formula & case & method & remark & result \\
\hline
dried amorphous SiO2, with strained, exposed Si and 1.4 free OH per nm² & Br atom (in Br3Hf; bonded to Hf, and to Si of the surface) of reacted HfBr4 (split into Br3Hf (on O and Si) and Br (on Si)), coverage 0.69 per nm² & HSE06 ΔSCF on r2SCAN+rVV10 geometries & its lab check passed, but had no case like this; one small patch, and a learned potential made the glass; the surface is metastable, as it has a lower form; other products may be lower & Br 3d5/2 core-electron binding energy (CEBE) from the adsorbate-free substrate's vacuum level on a scale anchored to one measured line 75.92 eV \\
bare Cu(111) surface & Br atom (bonded to 3 Cu of the surface) of reacted HBr (split into Br (on Cu) and H (on Cu)), surface coverage 1.14 nm⁻² & PBEsol ΔSCF on r2SCAN+rVV10 geometries & other products may be lower & Br 3d5/2 BE (vs. E$_F$, one-point calibration to experiment) 68.79 eV \\
clean β-Si$_3$N$_4$(0001) surface & Br atom (bonded to Si of the surface) of reacted HBr (split into Br (on Si) and H (on N)), surface coverage 0.67 nm⁻² & r2SCAN ΔSCF on r2SCAN+rVV10 geometries & its lab check passed, but had no case like this; the surface is metastable, as it has a lower form; other products may be lower & Br 3d5/2 core-electron binding energy (CEBE) from the adsorbate-free substrate's vacuum level on a scale anchored to one measured line 75.01 eV \\
H_fcc/Ru(0001) at θ_H = 1 & Br atom (bonded to 3 Ru of the surface) of adsorbed atomic Br, surface coverage 0.99 nm⁻² & RPBE ΔSCF on r2SCAN+rVV10 geometries & a bond of the surface opens & Br 3d5/2 BE (vs. E$_F$, one-point calibration to experiment) 69.05 eV \\
bare Si(100), with buckled dimers (p(2×2)) & Br atom (bonded to Si of the surface) of reacted SiBr4 (split into Br3Si (on Si) and Br (on Si)), coverage 0.85 per nm² & r2SCAN ΔSCF on r2SCAN+rVV10 geometries & its lab check passed, but had no case like this; other products may be lower & Br 3d5/2 core-electron binding energy (CEBE) from the adsorbate-free substrate's vacuum level on a scale anchored to one measured line 74.17 eV \\
bare Mo(110) & Br atom (bonded to H, and to 2 Mo of the surface) of intact adsorbed HBr, coverage 0.89 per nm² & RPBE ΔSCF on r2SCAN+rVV10 geometries & at best metastable, as a reacted form is lower & Br 3d5/2 BE (vs. E$_F$, one-point calibration to experiment) 70.97 eV \\
bare TiN(100) & Br atom (bonded to Hf, and to Ti of the surface; one of 4 alike) of intact adsorbed HfBr4, coverage 0.86 per nm² & RPBE ΔSCF on r2SCAN+rVV10 geometries & its lab check passed, but had no case like this & Br 3d5/2 BE (vs. E$_F$, one-point calibration to experiment) 69.91 eV \\
RuAl(110) (clean surface) & Br atom (bonded to 2 Ru of the surface) of reacted TiBr4 (split into Br3Ti (on Al and Ru) and Br (on Ru)), surface coverage 1.00 nm⁻² & RPBE ΔSCF on r2SCAN+rVV10 geometries & its lab check passed, but had no case like this; other products may be lower & Br 3d5/2 BE (vs. E$_F$, one-point calibration to experiment) 69.01 eV \\
bare Ir(111) surface & Br atom (bonded to 3 Ir of the surface; one of 2 alike) of reacted Br2 (split into 2 × Br (on Ir)), surface coverage 0.98 nm⁻² & RPBE ΔSCF on r2SCAN+rVV10 geometries & other products may be lower & Br 3d5/2 BE (vs. E$_F$, one-point calibration to experiment) 69.36 eV \\
clean NiSi(010) (Pnma setting, b the shortest axis) & Br atom (in Br3Si; bonded to Si, and to Ni of the surface) of reacted SiBr4 (split into Br3Si (on Ni and Si) and Br (on Si)), surface coverage 0.89 nm⁻² & RPBE ΔSCF on r2SCAN+rVV10 geometries & its lab check passed, but had no case like this; the thin slab distorts; the surface is metastable, as it has a lower form; other products may be lower & Br 3d5/2 BE (vs. E$_F$, one-point calibration to experiment) 69.72 eV \\
surface-hydroxylated m-HfO$_2$($\bar{1}$11) (2.3 OH_t and 2.3 OH_br per nm²) & Br atom (bonded to Hf of the surface; accepting 2 H bonds from O) of reacted HBr (split into Br (on Hf) and H (on O)), surface coverage 0.76 nm⁻² & r2SCAN ΔSCF on r2SCAN+rVV10 geometries & its lab check passed, but had no case like this; other products may be lower & Br 3d5/2 core-electron binding energy (CEBE) from the adsorbate-free substrate's vacuum level on a scale anchored to one measured line 73.75 eV \\
CoSi$_2$(111) (bare, Si-Co-Si termination) & Br atom (bonded to Si and Co of the surface) of adsorbed atomic Br, surface coverage 0.91 nm⁻² & RPBE ΔSCF on r2SCAN+rVV10 geometries & its lab check passed, but had no case like this & Br 3d5/2 BE (vs. E$_F$, one-point calibration to experiment) 69.05 eV \\
am-Al$_2$O$_3$ with a surface OH concentration of 7.2 per nm² & Br atom (no bond to the surface; accepting 3 H bonds from O) of reacted HBr (split into Br (with no bond to the surface) and H (on O)), surface coverage 0.90 nm⁻² & PBEsol ΔSCF on r2SCAN+rVV10 geometries & its lab check passed, but had no case like this; one small patch, and a learned potential made the glass; the surface is metastable, as it has a lower form; other products may be lower & Br 3d5/2 core-electron binding energy (CEBE) from the adsorbate-free substrate's vacuum level on a scale anchored to one measured line 73.57 eV \\
bare Rh(111) surface & Br atom (bonded to 3 Rh of the surface) of reacted HBr (split into Br (on Rh) and H (on Rh)), surface coverage 1.01 nm⁻² & r2SCAN ΔSCF on r2SCAN+rVV10 geometries & other products may be lower & Br 3d5/2 BE (vs. E$_F$, one-point calibration to experiment) 69.08 eV \\
bare monoclinic ZrO2(-111) & Br atom (bonded to Zr of the surface) of reacted HBr (split into Br (on Zr) and H (on O)), coverage 0.75 per nm² & r2SCAN ΔSCF on r2SCAN+rVV10 geometries & its lab check passed, but had no case like this; other products may be lower & Br 3d5/2 core-electron binding energy (CEBE) from the adsorbate-free substrate's vacuum level on a scale anchored to one measured line 73.55 eV \\
bare W(110) surface & Br atom (bonded to Hf, and to 2 W of the surface; one of 2 alike) of intact adsorbed HfBr4, surface coverage 0.88 nm⁻² & PBEsol ΔSCF on r2SCAN+rVV10 geometries & its lab check passed, but had no case like this; at best metastable, as a reacted form is lower & Br 3d5/2 BE (vs. E$_F$, one-point calibration to experiment) 69.80 eV \\